DFT results

## adsorbed NH3 layer on ZrAl3(110) (D0₂₃ structure, Al-terminated), periodic surface cell of 1.47 square nanometres
harmonic free energies on r²SCAN+rVV10//rev-vdW-DF2 results
remark: not checked against measurements; rough, and ignores reactions
θ_eq at 200 °C and 10 Pa NH3: 0.0 per nm²
θ_eq at 300 °C and 10 Pa NH3: 0.0 per nm²
θ_eq at 400 °C and 10 Pa NH3: 0.0 per nm²